Computed values

| Formula | Space group | Case | Method | Result |
|---|---|---|---|---|
| orthorhombic BeCd₃Se₂Te₂ | Pmm2, orthorhombic | with the lattice vectors of BeZn₃Se₂Te₂ | HSE | calculated direct gap Eg,dir 2.118 eV |
| monoclinic CaTiGe₂O₇ | C2, monoclinic | biaxially strained by +0.5% in the (001) plane | HSE | calculated direct gap Eg,dir 4.997 eV; E(ε) − E(0) 0.354 meV per atom; average of the two in-plane principal stresses (tension taken as positive) 0.975 GPa |
| tetragonal lead hafnium selenide Pb₂HfSe₄ | I4/mmm, tetragonal | - | GGA-PBEsol | calculated direct gap Eg,dir 0.171 eV |
| tetragonal barium lead aluminum sulfide BaPbAl₄S₈ | P422, tetragonal | biaxially strained by +1.5% in the (100) plane | HSE | calculated direct gap Eg,dir 4.098 eV; E(ε) − E(0) 2.827 meV per atom; average of the two in-plane principal stresses (tension taken as positive) 1.263 GPa |